DFT results

Formula & System & Theory & Remark & Energy of the transition state less that on the clean surface, both relative to the gas [eV] \\
\hline
the reaction Rh(acac)(CO)2* → Rh(acac)(CO)* + CO* on Rh(211) precovered with 1.7 acac per nm² & 1.78 nm² cell, acac: acetylacetonate & r²SCAN+rVV10//rev-vdW-DF2 & the same calculation in rev-vdW-DF2 missed its lab check on clean surfaces' barriers; the slab's lower magnetic state isn't used; it binds differently on the clean surface & 1.41 \\
decomposition of Nb(CH$_{3}$)* to Nb* + CH$_{3}$* on Si-terminated NbSi$_{2}$(10$\bar{1}$2) pre-dosed with 9.8 Si per nm² & 1.53 nm² of surface per periodic cell & RPBE//rev-vdW-DF2 & the surface itself rearranges; the clean surface's value is doubtful & -0.62 \\
the reaction Ru(acac)2(CO)2* → Ru(acac)(CO)2* + acac* on Ru(10-15) precovered with 5.9 O per nm² & 1.69 nm² cell, acac: acetylacetonate & r²SCAN+rVV10//rev-vdW-DF2 & the same calculation in rev-vdW-DF2 missed its lab check on clean surfaces' barriers; the layer rearranges into a higher form than its reference, and a lower one may exist; the search may have missed a lower arrangement of the layer; the clean surface was searched harder than the layer; DFT didn't follow the whole path; the clean surface's value is doubtful; it binds differently on the clean surface & 2.92 \\
splitting of an adsorbed H$_{2}$ molecule into 2 H adatoms on H-precovered Ir(211), initial H coverage 9.1 nm⁻² & 1.09 nm² of surface per periodic cell & RPBE//rev-vdW-DF2 & a stray imaginary mode, so a lower structure may lie near; the saddle is mainly another motion than the bond's breaking; the clean surface's value is doubtful & 0.02 \\
reaction Ta(CH$_{3}$)$_{3}$Cl$_{2}$* → Ta(CH$_{3}$)$_{3}$Cl* + Cl* on Si-terminated TaSi$_{2}$(10$\bar{1}$2) precovered with 6.5 CH$_{3}$ per nm² & 1.53 nm² of surface per periodic cell & r²SCAN+rVV10//rev-vdW-DF2 & the same calculation in rev-vdW-DF2 missed its lab check on clean surfaces' barriers; the saddle has no imaginary mode on a rigid slab; the surface itself rearranges; the layer rearranges into a higher form than its reference, and a lower one may exist; it binds differently on the clean surface & 2.39 \\
reaction Ni(dmap)2* → Ni(CH3N(CH3)CHCH(CH3)O)(dmap)* + H* on Ni/Si-terminated NiSi(111) precovered with 2.6 H per nm² & 1.54 nm² cell, dmap: 1-dimethylamino-2-propoxide & r²SCAN+rVV10//rev-vdW-DF2 & the same calculation in rev-vdW-DF2 missed its lab check on clean surfaces' barriers; the clean surface was searched harder than the layer; further bonds break past the saddle & 0.75 \\
the reaction CH2CHCHN(CH2)CH2* → CH2NCH2* + CH2CHCH* on Si-terminated NiSi2(111) precovered with 7.8 O per nm² & 1.15 nm² cell & rev-vdW-DF2 & this method missed its lab check on clean surfaces' barriers; the layer has a lower arrangement that the search missed; the surface itself rearranges; counts from the reactant's rearranged layer; the search may have missed a lower arrangement of the layer; may include a further rebuilding of the surface & 0.30 \\
reaction SiH3N(CH3)2* → N(CH3)2* + SiH3* on Si-terminated IrSi(011) (axes b < a < c) precovered with 19.1 Ir per nm² & 1.57 nm² of surface per periodic cell & rev-vdW-DF2 & this method missed its lab check on clean surfaces' barriers; only an estimate, as no saddle converged; a reactant or product has no intact minimum; the clean surface's value is doubtful; further bonds break past the saddle & -0.26 \\
reaction H2* + Cl* → HCl* + H* on Si-terminated Mo3Si(110) precovered with 8.9 Cl per nm² & 1.35 nm² of surface per periodic cell & optB88-vdW//rev-vdW-DF2 & the same calculation in rev-vdW-DF2 missed its lab check on clean surfaces' barriers; the layer rearranges into a higher form than its reference, and a lower one may exist; the barrier may be too low, as DFT didn't follow the whole path; it binds differently on the clean surface & 1.46 \\
SiH$_{3}$Cl* → SiH$_{2}$Cl* + H* on Co/Si-terminated CoSi(100) with 2.6 acac per nm² & 1.56 nm² cell, acac: acetylacetonate & optB88-vdW//rev-vdW-DF2 & the same calculation in rev-vdW-DF2 missed its lab check on clean surfaces' barriers; the barrier may be too high, as the path starts above the reactants' lowest state; the clean surface's cell may differ in width & 1.02 \\
decomposition of Al(CH$_{3}$)$_{2}$Cl* to Al(CH$_{3}$)$_{2}$* + Cl* over Al/Co-terminated CoAl(110) in the presence of coadsorbed CH$_{3}$ (6.6 nm⁻²) & 0.91 nm² of surface per periodic cell & RPBE//rev-vdW-DF2 & the barrier may be too high, as the path starts above the reactants' lowest state; the saddle has no imaginary mode on a rigid slab; the layer rearranges into a higher form than its reference, and a lower one may exist; the clean surface's value is doubtful & 2.58 \\
SiHCl$_{3}$(ads) → SiHCl$_{2}$(ads) + Cl(ads) on tetragonal MoSi$_{2}$(112) (Si termination, Cl precoverage 8.1 nm⁻²) & 1.24 nm² of surface per periodic cell & RPBE//rev-vdW-DF2 & the layer has a lower arrangement that the search missed; the surface itself rearranges; the layer rearranges into a higher form than its reference, and a lower one may exist; may include a further rebuilding of the surface; it binds differently on the clean surface & 2.97 \\
decomposition of Ni(CH$_{2}$CHCH$_{2}$)$_{2}$* to Ni(CH$_{2}$CHCH$_{2}$)(CH$_{2}$CHCH)* + H* over Al/Ni-terminated NiAl(110) in the presence of coadsorbed C$_{2}$H$_{5}$ (5.3 nm⁻²) & 0.94 nm² of surface per periodic cell & r²SCAN+rVV10//rev-vdW-DF2 & the same calculation in rev-vdW-DF2 missed its lab check on clean surfaces' barriers; the layer has a lower arrangement that the search missed; the layer rearranges into a higher form than its reference, and a lower one may exist; it binds differently on the clean surface & 1.39 \\
bond scission SiH$_{2}$I$_{2}$* → SiHI$_{2}$* + H* on Ru/Si-terminated CsCl-structure RuSi(110) bearing 3.1 coadsorbed PF$_{3}$ per nm² & 0.97 nm² of surface per periodic cell & optB88-vdW//rev-vdW-DF2 & the same calculation in rev-vdW-DF2 missed its lab check on clean surfaces' barriers; the clean surface's value is doubtful & 0.71 \\
surface reaction HCHO* → CH$_{2}$* + O* over Mo(110) in the presence of 2.3 adsorbed acac groups per nm² & 1.75 nm² cell, acac: acetylacetonate & RPBE//rev-vdW-DF2 & the layer has a lower arrangement that the search missed; the clean surface's cell may differ in width & 0.93 \\
chlorine loss from adsorbed SiHCl$_{3}$ (SiHCl$_{3}$* → SiHCl$_{2}$* + Cl*) on the Si-terminated C54-TiSi$_{2}$(111) slab carrying 3.7 preadsorbed N(CH$_{3}$)$_{2}$/nm² & 1.36 nm² of surface per periodic cell & RPBE//rev-vdW-DF2 & the barrier may be too high, as the path starts above the reactants' lowest state; the surface itself rearranges; only an estimate, as no saddle converged; it binds differently on the clean surface & 1.46 \\
reaction Ru(acac)2(CO)2* → Ru(CH3C(O)CC(CH3)O)(acac)(CO)2* + H* on Al-terminated RuAl(100) precovered with 2.5 CH3 per nm² & 1.61 nm² cell, acac: acetylacetonate & r²SCAN+rVV10//rev-vdW-DF2 & the same calculation in rev-vdW-DF2 missed its lab check on clean surfaces' barriers; the barrier may be far too high, as the path may not begin at the reactant's lowest pose; the clean surface was searched harder than the layer & 0.19 \\
reaction AlH(CH3)2* → Al(CH3)2* + H* on Al-terminated θ-CuAl2(001) precovered with 2.2 Me-amd per nm² & 1.83 nm² cell, Me-amd: N,N'-dimethylacetamidinate & r²SCAN+rVV10//rev-vdW-DF2 & the same calculation in rev-vdW-DF2 missed its lab check on clean surfaces' barriers; the layer has a lower arrangement that the search missed; the clean surface's cell may differ in width & -0.42 \\
the reaction Al(CH3)2Cl* → Al(CH3)Cl* + CH3* on Al-terminated Al3Ta(110) precovered with 17.2 Al per nm² & 1.4 nm² cell & rev-vdW-DF2 & this method missed its lab check on clean surfaces' barriers; the clean surface was searched harder than the layer; the clean surface's value is doubtful & 0.51 \\
the reaction SiH3CH3* → SiH2CH3* + H* on Si-terminated CoSi2(111) precovered with 1.3 iPr-amd per nm² & 1.49 nm² cell, iPr-amd: N,N'-diisopropylacetamidinate & RPBE//rev-vdW-DF2 & the clean surface's cell may differ in width; it binds differently on the clean surface & 1.15 \\
SiH$_{2}$I$_{2}$(ads) → SiHI$_{2}$(ads) + H(ads) on Si-terminated PtSi(011), axes b < a < c, at an F precoverage of 10.1 nm⁻² & 1.58 nm² of surface per periodic cell & r²SCAN+rVV10//rev-vdW-DF2 & the same calculation in rev-vdW-DF2 missed its lab check on clean surfaces' barriers; the layer has a lower arrangement that the search missed; the surface itself rearranges; counts from the reactant's rearranged layer; the top may be too high, as its layer is in a higher form than the reactant's; may include a further rebuilding of the surface; it binds differently on the clean surface & 0.05 \\
reaction Si3H8* → SiH3SiH2* + SiH3* on Si-terminated MnP-type RhSi(011) (axes b < a < c) precovered with 10.1 F per nm² & 1.58 nm² of surface per periodic cell & rev-vdW-DF2 & this method missed its lab check on clean surfaces' barriers; the layer has a lower arrangement that the search missed; the surface itself rearranges; counts from the reactant's rearranged layer; the top may be too high, as its layer is in a higher form than the reactant's; may include a further rebuilding of the surface; only an estimate, as no saddle converged; it binds differently on the clean surface; the clean surface's value is doubtful & 0.72 \\
reaction Si2H6* → 2 SiH3* on Ni-terminated δ-Ni2Si(100) (axes b < a < c) precovered with 5.7 Cl per nm² & 1.05 nm² of surface per periodic cell & optB88-vdW//rev-vdW-DF2 & the same calculation in rev-vdW-DF2 missed its lab check on clean surfaces' barriers; a lower path, on which other bonds change too, may exist; the clean surface was searched harder than the layer & 1.76 \\